DFT results

DFT (r2SCAN) run on Sc6NbO12(21-34) surface in R-3, top layer O, then Sc6NbO10 finished: specific surface energy = 1.14 J/m²
DFT (r2SCAN) run on Ba6Ge5N2(001) surface in Pmmn, top layer 2 Ba, then Ge finished: specific surface energy = 0.61 J/m²